Simulation summary

crystal, symmetry, system, functional, remark, result
(100) Co2NiSi6 surface, "Immm, no. 71", 5.7 Å thick film, WC, -, DOS within ~0.2 eV of EF 0.475 states/eV per atom
ScB2, -, "film with its surfaces parallel to the (11-20) planes, with a thickness of about 11 Å", LDA, -, DOS within ~0.2 eV of EF 0.385 states/eV per atom
TiH2, -, "film with its surfaces parallel to the (110) planes, with a thickness of about 8 Å", WC, -, DOS within ~0.2 eV of EF 0.509 states/eV per atom
ScCuSi, -, "film with its surfaces parallel to the (10-10) planes, ~11 Å thick, indexed on the ordered crystal's axes, outermost Sc replaced by Mg", r²SCAN+D3(BJ), -, DOS within ~0.2 eV of EF 0.407 states/eV per atom
In5P3Bi2, I-4m2, -, PBEsol, doubtful, DOS within ~0.2 eV of EF 0.038 states/eV per atom
TaWSi4, Cmmm, "(010) surface, 11.9 Å film", r²SCAN+SOC, -, DOS within ~0.2 eV of EF 0.347 states/eV per atom
RhCuAl2, "C2/m, no. 12", -, PBEsol, -, DOS within ~0.2 eV of EF 0.347 states/eV per atom; mean Fermi velocity ⟨vF⟩ 6.992 10⁵ m/s; shear modulus (VRH average) 59.51 GPa; Young's modulus (Voigt–Reuss–Hill average) 158.1 GPa; VRH Poisson's ratio 0.328; aggregate compressional wave velocity VP 5.858 km/s
GeSSe, P21/m, "sheet, 3 layers", PBE+D3(BJ), -, DOS within ~0.2 eV of EF 0.123 states/eV per atom
tetragonal SnP, -, -, PBEsol, -, DOS within ~0.2 eV of EF 0.247 states/eV per atom; mean Fermi velocity ⟨vF⟩ 13.67 10⁵ m/s
(001) rock-salt AlAs surface, "Fm-3m, no. 225", 15.9 Å thick film, PBE, -, DOS within ~0.2 eV of EF 0.461 states/eV per atom
Al2NP, R-3m, "(11-20) surface, 4.7 Å film", PBEsol, -, DOS within ~0.2 eV of EF 0.316 states/eV per atom
ZrVSe2Te2, Pm, -, LDA, -, DOS within ~0.2 eV of EF 0.612 states/eV per atom; DOS spin polarization near EF 45.12 %; maximum spin magnetic moment on a single atom 1.021 μB
HfVS4, "P2/m, no. 10", "two-dimensional (2D) nanosheet, 1-layer-thick film", PBEsol, -, DOS within ~0.2 eV of EF 0.457 states/eV per atom; DOS spin polarization near EF 89.84 %; maximum spin magnetic moment on a single atom 1.266 μB
(001) rock-salt InN surface, "Fm-3m, no. 225", 11.6 Å thick film, PBE, doubtful, DOS within ~0.2 eV of EF 0.059 states/eV per atom
MnS2, Pa-3, "(001) surface, 10.9 Å film", r2SCAN, -, DOS within ~0.2 eV of EF 0.238 states/eV per atom; DOS spin polarization near EF -84.11 %; maximum spin magnetic moment on a single atom 3.219 μB
CuO, "P4_2/mmc, no. 131", -, PBEsol, -, DOS within ~0.2 eV of EF 0.548 states/eV per atom; mean Fermi velocity ⟨vF⟩ 3.051 10⁵ m/s
FeRh, -, "film with its surfaces parallel to the (110) planes, with a thickness of about 8 Å", PBEsol, -, DOS within ~0.2 eV of EF 0.879 states/eV per atom; DOS spin polarization near EF -53.57 %; maximum spin magnetic moment on a single atom 3.184 μB
Cu2Sb, P4/nmm, -, PBEsol, -, DOS within ~0.2 eV of EF 0.316 states/eV per atom
(11-20) LaNi2Si surface, "R-3m, no. 166", 4.0 Å thick film, PBEsol, -, DOS within ~0.2 eV of EF 0.957 states/eV per atom
(010) FeCoB2 surface, "Pmc2_1, no. 26", 3.9 Å thick film, PBEsol, -, DOS within ~0.2 eV of EF 0.939 states/eV per atom; DOS spin polarization near EF -79.46 %; maximum spin magnetic moment on a single atom 2.295 μB
ReSTe, "P6_3mc, no. 186", -, PBE+rVV10L, -, DOS within ~0.2 eV of EF 0.814 states/eV per atom
tetragonal Pt2Si, -, -, PBE, -, DOS within ~0.2 eV of EF 0.262 states/eV per atom; mean Fermi velocity ⟨vF⟩ 10.14 10⁵ m/s
(100) Pt2GeSi surface, "Pmma, no. 51", 9.8 Å thick film, r2SCAN, -, DOS within ~0.2 eV of EF 0.156 states/eV per atom
(100) WMoN2 surface, "Imm2, no. 44", 7.2 Å thick film, r²SCAN+rVV10, -, DOS within ~0.2 eV of EF 0.569 states/eV per atom